DFT results

Formula  Symmetry  Case  Theory  Hole effective mass (harmonic mean over directions) [m₀]
Cs2Te3  Cmc21  +2% uniaxial strain along [100], other dimensions held  SCAN  1.370